DFT results

* Nb₂Ni₄Al₃Ge₃ (I4/mmm, No. 139), at 20 GPa: r²SCAN density of states within about 0.4 eV of the Fermi level 0.294 states/eV per atom
* Cu3CdZn2O6 (P3m1): DFT-LDA density of states within about 0.4 eV of the Fermi level 0.690 states/eV per atom, largest spin moment on one atom 0.004 μB
* ordered Sr₀.₅Ca₀.₅RuSi₀.₇₅Ge₀.₂₅ (I4mm, No. 107): GGA-PBEsol density of states within about 0.4 eV of the Fermi level 0.449 states/eV per atom, shear modulus (Hill average) 39.76 GPa, Young's modulus (Hill average) 96.60 GPa, highest zone-centre vibration of the computed cell 383.2 cm⁻¹, energy of mixing from SrCaRu2Ge2 and SrCaRu2Si2 in the P4mm structure -3.265 meV/atom, Poisson's ratio (Hill average) 0.215
* NbSn2PtTe8 (P2/m): optPBE-vdW density of states within about 0.4 eV of the Fermi level 0.635 states/eV per atom
* W₅MoN₆ (P6̄2m, No. 189): GGA-PBEsol density of states within about 0.4 eV of the Fermi level 0.529 states/eV per atom
* ZrTiCoPd (P4mm, No. 99): HSE density of states within about 0.4 eV of the Fermi level 0.585 states/eV per atom
* ScHfP₂ (C2/m, No. 12): DFT-LDA density of states within about 0.4 eV of the Fermi level 0.352 states/eV per atom
* Ti₂ZnN (Cmcm, No. 63): OFR2 density of states within about 0.4 eV of the Fermi level 0.536 states/eV per atom
* CaMgAg₄Se₈ (I4̄, No. 82): DFT-LDA (remark: doubtful: the average over energy may be far from the value at the Fermi level itself, and can even change the other way) density of states within about 0.4 eV of the Fermi level 0.307 states/eV per atom
* SrAu₂Zn₂ (Fmmm, No. 69): r2SCAN+rVV10 density of states within about 0.4 eV of the Fermi level 0.398 states/eV per atom
* Ba₃Tl₂O₆ (I4/mmm, No. 139): rSCAN density of states within about 0.4 eV of the Fermi level 0.064 states/eV per atom
* L10 IrMn (P4/mmm), +2.25% uniaxial strain along [001]: HSE density of states within about 0.4 eV of the Fermi level 0.745 states/eV per atom, spin polarisation near the Fermi level -7.61 %, highest zone-centre vibration of the computed cell 244.0 cm⁻¹, largest spin moment on one atom 4.231 μB, energy relative to the unstrained cell 2.319 meV/atom, uniaxial stress, positive in tension 2.291 GPa